Simulation summary

hafnon (HfSiO4), substitutional Ge impurity at the Hf site, best-case growth conditions for incorporation, μ_Ge = -3.25 eV and μ_Hf = -9.45 eV with the elemental standard states as zero
functional: r2SCAN with HSE06 band edges
remark: not checked against measurements
defect formation energy at the valence band maximum (q = +2): 1.92 eV
defect formation energy at the valence band maximum (q = 0): 2.84 eV
defect formation energy at the valence band maximum (q = -1): 6.77 eV
defect formation energy at the valence band maximum (q = -2): 10.60 eV
midgap formation energy: 2.84 eV

3C-SiC (F-43m, #216), substitutional K impurity at the Si site, net charge: +1, number of unpaired electrons: 2
functional: r²SCAN
distance between K and its 4 nearest C neighbours: 2.34 Å
spring constant along the K–C axis for each of the 4 nearest C atoms: 6.1 eV/Å²

gaseous AlCl3(NHMe2), name: trichloro(dimethylamine)aluminium
functional: r2SCAN-D4//ωB97X-D3(BJ)
remark: not checked against measurements; the ion is at best metastable; a dipole-bound anion wouldn't show in this basis
electron affinity E(optimized neutral) − E(optimized anion): -0.19 eV

bare Pt(111), trichloro(cyclopentadienyl)hafnium adsorbed, 1.07 nm² cell
functional: r2SCAN+rVV10
remark: its electronic state is in doubt
E_ads of the molecule (negative = bound): -2.00 eV

In2O3 in the amorphous phase, In atom (with a share of the trapped electrons; neighbours O at 2.08, 2.17, 2.22 and 2.25 Å; nearest metal In at 3.04 Å; 1.56 Å from the defect) at an O vacancy (charge 0; the missing O was bonded to 4 In; nearest metals In at 1.6 Å, In at 1.8 Å, In at 2.4 Å, In at 2.5 Å and In at 3.7 Å)
functional: LAK ΔSCF on r2SCAN geometries
remark: not checked against measurements; a learned potential made the glass
In 3d XPS binding energy shift vs. the mean over In atoms in the defect-free film: -0.45 eV

α-As2Te3 (C2/m), Na on As's site, on the 4i site with 3 Te neighbours at a mean 2.66 Å, with the pure elements as reservoirs
functional: rev-vdW-DF2 with HSE06 band edges
remark: a lower state may be missing; not checked against measurements
midgap formation energy: -0.75 eV
equilibrium charge state for a mid-gap Fermi level: -2 e

Ge–O bond-breaking reaction between HF and GeH3-OH with participation of H3O⁺ under aqueous conditions, with 3 extra water molecules treated explicitly, 1 mol L⁻¹ preassembled etchant, via an associative pathway
functional: ωB97M-V/SMD//B3LYP-D4
remark: this method missed its lab check
electronic energy of the entrance-channel complex relative to the separated-reactant asymptote: -45.2 kJ/mol
electronic energy of the first transition structure (Ge–F formation accompanied by H transfer) measured from the reactants at infinite separation: -37.8 kJ/mol
ΔE_elec of the intermediate (adduct) vs. separated reactants: -53.3 kJ/mol
electronic energy ΔE of the second TS (rupture of the Ge–O bond) measured from the separated reactants: -48.4 kJ/mol
electronic energy of the post-reaction complex with respect to the separated reactants: -57.0 kJ/mol

polar orthorhombic ZrO2 (No. 29) with 3.12% of the anions replaced by N and 1.56% of the O sites vacant to balance charge, (001) epilayer, biaxial strain ε∥ = +2%, cell contents Zr32O61N2
functional: r²SCAN
remark: not checked against measurements
mean static dielectric constant at fixed strain: 28.3
low-frequency dielectric constant along the growth direction at constant strain: 30.1
mean electronic dielectric constant: 5.10
static relative permittivity εr along the long axis a at constant strain: 23.1
static dielectric constant along b at fixed strain: 31.6
ε33^S (static, polar axis c): 30.1

gaseous FeMe, name: methyliron
functional: ωB97X-D3(BJ)
r(Fe-C): 1.968 Å

alpha-Al2O3 (R-3c, #167), substitutional C impurity at the Al site adjacent to a substitutional Si impurity at the Al site, charge +2, C3 symmetry, atom: the defect's C, with 3 O as neighbours
functional: r²SCAN
Einstein wavenumber ν̃_E in the stiffest direction with the remaining atoms held fixed: 1236 1/cm
Einstein wavenumber along the intermediate principal axis (all other atoms fixed): 1236 1/cm
lowest vibrational wavenumber from the single-atom partial Hessian (all other atoms frozen): 730 1/cm

polar α-In2Se3-type monolayer Ga2Se3 covered with a monolayer of SnSe2, (1×1)/(1×1) heterostructure, polar layer lattice-matched by strain, upon switching its polarization from away from to toward SnSe2
functional: HSE06-D3(BJ) on r2SCAN+rVV10 geometries
remark: not checked against measurements
ΔE: 1.33 meV/Å^2

Fd-3m Si_(1−x)Ge_x with x = 1.85% (9.2×10²⁰ substitutional Ge atoms per cm³), periodically repeated neutral dopants, lattice constants fixed at the undoped r2SCAN values, no SOC
functional: HSE06 on r2SCAN geometries
remark: not checked against measurements
ΔEV on doping (host-core aligned): 0.013 eV
fraction of spectral weight preserved at the valence band edge: 100 %
percentage contribution of germanium to the valence band maximum (VBM): 3.2 %
energy shift of the bottom of the conduction band on doping, with the cores of the host atoms lined up: 0.005 eV
spectral weight PKm(k) of the conduction band edge state: 100 %
proportion of the CBM wavefunction residing on Ge: 2.1 %

fluorinated wurtzite ZnO(10-10), with 11.9 F per nm², reaction Zn* + 2 F* + Ga(NMe2)3(g) → Zn vacancy + ZnF(NMe2)(g) + GaF(NMe2)2(g) at a top Zn atom (originally bonded to 4 F and 1 O), 1.34 nm² cell
functional: RPBE//r2SCAN+rVV10
remark: r2SCAN+rVV10 missed its lab check on which materials etch; the surface is metastable, as it has a lower form
energy of the overall reaction per atom removed: 1.11 eV

dissociative ionization of gas-phase POF3 by electron impact to give PF3⁺ + O + 2e⁻
functional: CCSD(T)//ωB97X-D3(BJ)
remark: not checked against measurements
thermodynamic threshold (T = 0 K): 16.92 eV

bare W(110), ordered monolayer of the thiol C8H18S (R-SH → RS* + ½ H2, R = octyl), 3.54 molecules per nm², 1 per cell
functional: rev-vdW-DF2
remark: this kind of calculation missed its lab check
adlayer thickness from the outermost atom of the uncoated surface to that of the adsorbates, disregarding hydrogen: 8.8 Å

bare MgO(100), Cl atom (bonded to B, and to Mg of the surface; one of 3 alike) of intact adsorbed BCl3, coverage 0.71 per nm²
functional: PBEsol ΔSCF on r2SCAN+rVV10 geometries
remark: its lab check passed, but had no case like this; a bond of the surface opens
Cl 2p3/2 BE (vs. E_vac of the adsorbate-free surface, one-point calibration to experiment): 203.81 eV

rock salt Al0.75Sc0.25N with Y on 12.5% of the cation sites, stress-free, one quasi-random Al30Sc12Y6N48 cell
functional: HSE06 on r2SCAN+rVV10 geometries
remark: the same calculation in r2SCAN+rVV10 missed its lab check
total energy difference with respect to the wurtzite phase: 188.3 meV per formula unit

gaseous HfO2, name: hafnium dioxide
functional: PBE0-D3(BJ)//ωB97X-D3(BJ)
IE_ad: 8.93 eV

*CH3OH → *CH2OH + *H on Mo(110) predosed with fluorine to 7.1 atoms nm⁻², 1.12 nm² surface supercell
functional: harmonic transition-state theory on rev-vdW-DF2
remark: this method missed its lab check on clean surfaces' barriers; the barrier may be too high, as the path starts above the reactants' lowest state; the layer rearranges into a higher form than its reference, and a lower one may exist; any barrier to entering the layer is left out
log10 of the reactive sticking coefficient at 300 °C, neglecting site blocking by the layer: -4.7

low-density a-InGaZnO4 (ρ = 5.24 g/cm³), O atom (neighbours Ga at 1.87 Å (which has 4 O), Ga at 1.88 Å (4 O), Zn at 1.99 Å (4 O); 3.12 Å from the defect) at interstitial H (charge -1; as H on metal; nearest metals Ga at 1.5 Å, Zn at 2.7 Å, Ga at 2.8 Å, Ga at 3.0 Å and In at 3.0 Å)
functional: HSE06 on r2SCAN geometries
remark: such values missed their lab check; a learned potential made the glass; usually not the lowest form at this charge
oxygen-17 quadrupolar coupling C_Q: 4.52 MHz
asymmetry parameter η of the electric field gradient tensor: 0.63

tetragonal Ni12P5 (I4/m, #87), relaxed using the r2SCAN functional
functional: HSE06
areal ballistic conductance for transport normal to the (001) plane: 0.514 ×10¹⁵ S/m²
areal ballistic conductance for transport normal to the (100) plane: 0.389 ×10¹⁵ S/m²
areal ballistic conductance for transport normal to the (110) plane: 0.376 ×10¹⁵ S/m²
areal ballistic conductance for transport normal to the (101) plane: 0.510 ×10¹⁵ S/m²
areal ballistic conductance for transport normal to the (111) plane: 0.498 ×10¹⁵ S/m²

elementary step cyclo[CH(SiI)CHCHCHCH]* ⟶ cyclo[CH(Si)CHCHCHCH]* + I* on the Si-terminated (111) facet of TiSi2 in the C54 structure
functional: r2SCAN+rVV10//rev-vdW-DF2
remark: not checked against measurements
reaction energy E_rxn, non-interacting separate adsorbates: -0.15 eV

gaseous CoCl(NH2), name: amidochlorocobalt
functional: ωB97M-V//ωB97X-D3(BJ)
Co 3d character of the orbital vacated on vertical ionization: 76 %
Co 4s character of the orbital vacated on vertical ionization: 11 %
Cl 3p character of the orbital vacated on vertical ionization: 10 %
RMS radius of the orbital vacated by vertical ionization: 1.1 Å

aqueous cleavage of the Si-O bond of Si(OH)2(O⁻)-OSiH3 (a cluster model of SiO2 in an alkali) by acid hydrolysis with H3O⁺, plus 3 explicit H2O, etchant conc. 1 M, proceeding associatively on a path other than the lowest found
functional: ωB97M-V/C-PCM//B3LYP-D4
remark: this method missed its lab check
effective activation Gibbs energy at 25 °C (maximum rise above the lowest preceding minimum, reactants included): 86.7 kJ/mol